mTASK gives monoclinic Zn2Cd2S2SeTe (C2) (1/1 superlattice) a median optical transition energy of 7.046 eV.